Simulation summary

Compound & System & Functional & Remark & Result \\
\hline
low-cristobalite SiO2(101) carrying 4.9 single (Q³) SiOH groups per 100 Å² & reaction Mg-O-H* + SiCl4 → Mg-O-SiCl3* + HCl (next cycle's ligand exchange; following O-H* + MgCp2 → O-Mg(C5H5)* + CpH and then O-Mg(C5H5)* + H2O → O-Mg(OH)* + CpH; the grafted Mg is bonded to two O and one OH of the surface), 1.63 nm² supercell & transition-state theory on RPBE//r2SCAN+rVV10 & r2SCAN+rVV10 missed its lab check on barriers; a higher saddle may lie on the way; the starting surface has a lower form & log10 of the rate constant of crossing the barrier in s⁻¹ (from an intermediate, 100 °C) 11.4; log10 of the rate constant of crossing the barrier in s⁻¹ (from an intermediate, 200 °C) 11.5; log10 of the rate constant of crossing the barrier in s⁻¹ (from an intermediate, 300 °C) 11.6; log10 of the rate constant of crossing the barrier in s⁻¹ (from an intermediate, 400 °C) 11.7 \\
interstitial Ag atom in porous organosilicate glass (SiCOH) with two methyls per three Si atoms & q = 0, mean over supercells & PBEsol on r2SCAN geometries & not checked against measurements; the glass is a bond-switching model & barrier to migrate 10 Å from its lowest site 0.08 eV \\